{"formula": "bilayer of α-In2Se3-type Ga2Se3 (fourfold side down) on α-In2Se3-type Ga2Se3 (fourfold side up) sliding from AcBbA BcCaB to AcBbA CaAbC stacking", "case": "stacking order: bottom → top, anions: uppercase", "xc": "DFT-LDA", "remark": "not checked against measurements; a change to the β form may be easier than sliding", "sliding barrier [meV per unit cell]": 15.71, "sliding barrier per area [meV/Å²]": 1.300}
{"formula": "a bilayer of α-In2Se3 (fourfold side up) on α-In2Se3 (fourfold side down) sliding from AbBcA BaCcB to AbBcA CbAaC stacking", "case": "under a vertical pressure of 1 GPa, sites lettered from the bottom, anions in capitals", "xc": "rev-vdW-DF2", "remark": "not checked against measurements; a layer's own planes slip at some shifts, so it may keep its form only by symmetry; sensitive to the choice of valence shells; a change to the β form may be easier than sliding", "sliding barrier [meV per unit cell]": 36.22, "sliding barrier per area [meV/Å²]": 2.541}